BaHo2PdO5 in Pnma | DFT-r2SCAN | heat of formation: -2.98 eV/atom
PdGeSe in Pca2₁ | DFT-r2SCAN | compression modulus: 108 GPa
Li₁₃Mg₃Pd₅Ge₅Te₃ in R3m | DFT-PBEsol | shear modulus G: 27 GPa | E: 70 GPa
cubic perovskite BaNbO₃ in Pm3̄m | DFT-r2SCAN | rms Fermi velocity: 6.82 10⁵ m/s | a-axis plasma frequency: 4.69 eV | plasma frequency for light polarized along b: 4.69 eV | Drude plasma frequency for E ∥ c: 4.69 eV
V₃Fe₂SiN in Fd3̄m | r²SCAN, harmonic | lowest optical phonon frequency ω_opt(Γ) in r2SCAN (< 0 if imaginary): 136 cm^-1 | r2SCAN maximum zone-center phonon frequency without the nonanalytic correction: 584 cm^-1 | r2SCAN frequency of the softest cell-doubling mode (imaginary shown as negative): 112 cm^-1 | largest imaginary phonon frequency (r2SCAN, given as negative, 0 if none): 0 cm^-1 | highest phonon frequency calculated with r2SCAN: 584 cm^-1 | average phonon frequency ⟨ω⟩ calculated with r2SCAN: 301 cm^-1
Sr₄HgSi (strontium mercury silicide) in Pmc2₁ | DFT-r2SCAN | ρ: 4.50 g/cc | decomposition energy ΔEd (compound minus competing phases): 37 meV per atom | E_coh: 2.45 eV/atom | total DOS at the Fermi energy: 0.49 per eV per atom
HgBS in P-3m1 | r²SCAN+rVV10, from the Fermi surface | ⟨ħω_p⟩: 3.42 eV
Y₂Ti₃O₉ (yttrium titanium oxide) in P2₁2₁2₁ | r²SCAN, of the electrons alone, at long wavelengths | refractive index: 2.303 | optical anisotropy Δn: 0.061
PdGa in P213, (210) surface | DFT-r2SCAN | γ_surf: 1.26 J m⁻²
Sc₇ZrNb₂N₁₀ (scandium zirconium niobium nitride) in R3̄m | DFT-r2SCAN | total magnetic moment per atom: 0.00 Bohr magnetons per atom
SmHgW₂O₈ (samarium mercury tungsten oxide) in P1̄ | r²SCAN+rVV10 | compression modulus: 53 GPa
ilmenite-type CuVO₃ in R3̄ | r²SCAN+U | heat of formation: -1.80 eV/atom
V7SbO20 in P1 | r²SCAN+rVV10 | calculated band gap Eg: 1.73 eV
La-Mg-Co compound La₆MgCo₂ in Immm | DFT-r2SCAN | ρ: 6.13 g/cc | decomposition energy ΔEd (compound minus competing phases): 33 meV per atom | E_coh: 3.90 eV/atom | total DOS at the Fermi energy: 1.13 per eV per atom
Lu₂Al₃C₃N in P6₃/mmc, temperature: 900, bands: hse06, carriers: electrons, doping: 19 | perturbation theory (r²SCAN) | high-frequency dielectric constant used as input to AMSET: 10.0
(101) Cs₂TlSb₃As₄ surface in P2₁2₁2₁ | r²SCAN+rVV10 (remark: perhaps lowered by a distortion) | γ_surf: 0.23 J m⁻²